Formula & Symmetry & Case & Functional & Magnetization M [μB per atom] \\
\hline
FePd2PtNi4 & P4mm & uniaxially strained by +1.5% along [001] & DFT (r2SCAN) & 0.89 \\
K2V3O8 & P4bm & - & DFT (r2SCAN) & 0.08 \\